Computed values

- ZrIr2Ni [#123]: PET-OMat-S (machine-learned potential) bulk modulus 238 GPa
- ScCoBN [#129]: DFT-PBEsol bulk modulus 228 GPa
- Ni2Si [P-62m]: DFT-PBEsol bulk modulus 221 GPa; vs experiment: Ni2Si (orthorhombic Pbnm, Pnma): bulk modulus 147 GPa (x-ray diffraction)
- La2Al2PbGe3 [#156]: DFT-r2SCAN bulk modulus 61 GPa
- CsRbCaCl4 [#107]: PET-MAD-S 1.6 (machine-learned potential) bulk modulus 19 GPa
- ordered Cd0.5Zn0.5Te [#122]: Stillinger-Weber (force field) bulk modulus 48 GPa
- SnPb5SeTe2S3 [#6]: PET-OMat-S (machine-learned potential) bulk modulus 28 GPa
- Hf3TiSe5Te3 [#156]: rVV10 bulk modulus 33 GPa
- AgIn3Sb2Te2 [#115]: SevenNet-l3i5 (machine-learned potential) bulk modulus 37 GPa
- Sn2PbP2Se6 [#147]: DFT-r2SCAN bulk modulus 37 GPa
- Sc2Se3 [#164]: rev-vdW-DF2 bulk modulus 34 GPa
- BaIr2Sn2 [#139]: PET-MAD-S 1.6 (machine-learned potential) bulk modulus 74 GPa
- Hf5ZrVSb2 [#38]: MACE-MPA-0 (machine-learned potential) bulk modulus 104 GPa
- MnBeTe2 [#8]: DFT-HSE06 (remark: not the ground state) bulk modulus 49 GPa
- Ag2NiAu [#65]: DFT-r2SCAN bulk modulus 136 GPa
- HfTi3C2N2 [#160]: DFT-PBEsol bulk modulus 273 GPa
- MgZn5Se4Te2 [#157]: DFT-PBEsol bulk modulus 56 GPa
- Cd3Zn2TeSe4 [#8]: DFT-HSE06 bulk modulus 51 GPa
- Pt2Al [#62]: DFT-r2SCAN bulk modulus 224 GPa
- SrCuCrS3 [#11]: DFT-PBEsol bulk modulus 66 GPa
- Zr4AuAs [#124]: SevenNet-0 (machine-learned potential) bulk modulus 70 GPa
- Sr4CaO5 [I4/m]: DFT-PBEsol bulk modulus 97 GPa
- ordered Sr0.5Ca0.5N2 [#5]: PET-MAD-S 1.6 (machine-learned potential) bulk modulus 60 GPa
- LaZnAl [#12]: DFT-PBEsol bulk modulus 59 GPa
- Y5SnS4 [I4/m]: MACE-MPA-0 (machine-learned potential) bulk modulus 77 GPa
- RhPtAg [#129]: DFT-HSE06 bulk modulus 187 GPa
- InAu2SbBi2 [#160]: DFT-r2SCAN bulk modulus 69 GPa
- NiSi2 [Fm-3m]: DFT-PBEsol bulk modulus 156 GPa
- Y6C2PS3 [C2/m]: MACE-MPA-0 (machine-learned potential) bulk modulus 94 GPa
- ScMoO4F [#12]: PET-OMAD-S (machine-learned potential) bulk modulus 28 GPa
- Ti4Pt2SiGe3 [#38]: DFT-r2SCAN bulk modulus 165 GPa
- Sr5Pt2Sn [I4/mcm]: DFT-HSE06 bulk modulus 33 GPa